Computed values

Compound, System, Theory, Remark, Log10 of the uptake rate on TiN(100) over that on SiO2 (150 °C), Log10 of the uptake rate on TiN(100) over that on SiO2 (250 °C), Log10 of the uptake rate on TiN(100) over that on SiO2 (350 °C)
pristine TiN(100) against an amorphous SiO2 surface carrying 4.1 OH groups per nm², "initial uptake of bis(cyclopentadienyl)ruthenium after the inhibitor butylphosphonic acid (100 Pa; a layer with a one-molecule gap in each cell wherever it stays), precursor pressure of 10 Pa", transition-state theory on rev-vdW-DF2//r²SCAN+rVV10 (no better than guessing on published processes), "this method missed its lab check on sticking probabilities; first steps on ideal surfaces, not a film's selectivity; one patch of a glass that a learned potential made; the slab has a lower form; this approach missed its lab check on selectivity; uptake on TiN(100) may be too low", -12.2, -9.6, -7.8